Task: estimate the scalar-relativistic r²SCAN result for a single gas-phase pair of neutral As and Nb atoms (lowest electronic state found, spin-unrestricted).
Answer: expectation value of the total spin-squared operator S² at r = 0.3 Å 2.00, expectation value of the total spin-squared operator S² at r = 0.35 Å 2.00, expectation value of the total spin-squared operator S² at r = 0.4 Å 2.00, expectation value of the total spin-squared operator S² at r = 0.45 Å 2.01, expectation value of the total spin-squared operator S² at r = 0.5 Å 0.00 and expectation value of the total spin-squared operator S² at r = 0.6 Å 0.00

Task: estimate the transition-state theory on r²SCAN+rVV10 result for aniline adsorbed on amorphous InGaZnO4 with 6.9×10¹⁴ OH/cm² (1.16 nm² cell, gas at 10 Pa) (remark: not checked against measurements; one patch of a glass that a learned potential made; the slab has a lower form).
Answer: log10 θ_eq of the intact molecule at 250 °C, neglecting reactions -3.0

Task: estimate the harmonic transition-state theory on rev-vdW-DF2 result for the decomposition of adsorbed Si2Cl6 to adsorbed SiCl2SiCl3 and adsorbed Cl on the silicon-terminated (10-11) face of hexagonal MoSi2 (remark: this method missed its lab check on barriers).
Answer: log10(k_f/s⁻¹) at 200 °C 5.4, log10(k_f/s⁻¹) at 300 °C 6.6, log10(k_f/s⁻¹) at 400 °C 7.4, log10 of the reverse rate coefficient in s⁻¹ per surface site at 300 °C, for unit coverages of the reacting species -1.2 and log10 γ at 300 °C, γ = reaction probability per gas-surface collision -5.9

Task: estimate the RPBE on rescaled r²SCAN geometries result for P interstitial migration in Rh (Fm-3m, no. 225) (remark: not checked against measurements; the small cell strains the saddle, raising its energy).
Answer: E_m (3D diffusion, without ZPE) 2.01 eV and migration energy E_m for three-dimensional diffusion including r2SCAN ZPE 1.99 eV

Task: estimate the r²SCAN+rVV10 result for the etch step H(g) → H (on the site's own Si), with the surface's Si-Si (the named bond) parted (the first reaction of H• near the Si-Si back bond of (*Si)2SiCl2; once the site has reacted with 1 Cl2) on Cl-terminated Si(111) with one Cl per top-layer Si atom (1.15 nm² cell) (remark: this method missed its lab check on barriers; an adsorbed atom starts beneath the surface; another bond may react more easily; includes the strain of a crowded layer; semilocal DFT tends to lower or remove radicals' barriers; the path was followed in a higher electronic state).
Answer: activation barrier relative to the adsorbed state 0.12 eV, energy of the transition state relative to the isolated reactants 0.06 eV and effective activation energy E_a,eff (largest uphill climb from any state to a later one) 0.12 eV

Task: estimate the CCSD(T)//ωB97X-D3(BJ) result for the gas-phase dissociative electron attachment e⁻ + MoSCl4 → MoSCl3 + Cl⁻ (remark: not checked against measurements; some of this molecule's thresholds have a large triples correction).
Answer: thermodynamic energy threshold E_thr at 0 K -1.36 eV

Q: What does r²SCAN-D4/SMD//B3LYP-D4 give for neutral hydrolysis of the Si–C bond of the SiC or SiCO model cluster Si(OH)3-CH2CH2SiH3 in water (3 further explicit waters, in pure water, direct path with no adduct) (remark: this method missed its lab check; the change with temperature is unreliable)?
A: The log10 of the reaction rate per bond in 1/s from the Eyring equation for pure water at 80 °C is -15.5 and the log10 of the reaction rate per bond in 1/s from the Eyring equation for pure water at 160 °C is -12.0.

Task: estimate the r²SCAN+rVV10 result for a free-standing ZrO2 slab (parent phase: polar orthorhombic Pca21, orientation: (001), cation layers: 6) (polar axis c, with 1 × (NH2⁻ added on the positive face and H⁺ added on the negative face) per 27 Å² cell) (remark: the same calculation in HSE06 missed its lab check; sensitive to the arrangement of H; the k-mesh can miss a band edge).
Answer: depth of the bulk valence band maximum below the vacuum level of the positive polar face 5.48 eV and IP (bulk VBM, P⁻ surface) 6.82 eV

Task: estimate the PBE0-D3(BJ)//ωB97X-D3(BJ) result for gas-phase Zn(OH)⁺ production via e⁻ + Zn(OH)2 → Zn(OH)⁺ + OH + 2e⁻ (remark: not checked against measurements).
Answer: thermodynamic energy threshold E_thr at 0 K 12.77 eV

Task: estimate the DFT (r2SCAN) result for Ru on C's site in Ti3SiC2 (P63/mmc) (remark: not checked against measurements).
Answer: solution energy of Ru relative to bulk Ru and diamond 5.66 eV

Task: estimate the rev-vdW-DF2 on r²SCAN+rVV10 geometries result for the reaction Si-O + H2 → Si-H + H-O of one molecule with one Si-O bond in low-k organosilicate glass (SiCOH) with a 2:3 CH3:Si ratio (Si27C18O45H54 supercell) (at one 1.63 Å bond picked for a low transition state, with the attacked Si bonded to 3 O and 1 C, and the leaving O to 2 Si at an angle of 134° to the bond) (remark: barely checked against measurements; the glass is a bond-switching model; probably about 0.2 eV too low, to judge by coupled cluster on molecules).
Answer: transition state energy E_TS (referenced to the free gas and pristine glass) 2.35 eV and activation energy relative to the molecule's lowest-energy state next to the bond 2.28 eV

Task: estimate the r²SCAN+rVV10 result for the reaction Si-O + HF → Si-F + H-O of one molecule with one Si-O bond in a-SiO2 with a low mass density (at one 1.61 Å bond picked as typical, with the attacked Si bonded to 4 O, and the leaving O to 2 Si at an angle of 146° to the bond) (remark: barely checked against measurements; the glass is a bond-switching model; probably about 0.2 eV too low, to judge by coupled cluster on molecules; the attacked bond doesn't fully break).
Answer: transition state energy E_TS (referenced to the free gas and pristine glass) 0.88 eV and activation energy relative to the molecule's lowest-energy state next to the bond 1.24 eV